Computed values

When Hf4 S6 Se4 Zr1 (space group P3m1, #156) (pressurized to 0.5 GPa) is calculated with HSE06+D3, the mean electron effective mass is 0.62 electron masses.

We ran DFT (r2SCAN) on Be1 Hg3 Se1 Te3 (space group Amm2, #38) (pressurized to 1 GPa) and found that its median energy of the optical transitions is 3.248 eV.

We ran MACE-MPA-0 (machine-learned potential) on Co3 Mn3 Ni2 Pt2 (space group P4mm, #99) and found that its formation energy is -0.04 eV per atom.

We ran MS0 on zinc-blende mercuric selenide (sheared by +1.2% between the [110] and [001] axes) and found that its energy relative to the unstrained cell is 0.304 meV/atom and its shear stress is 0.278 GPa.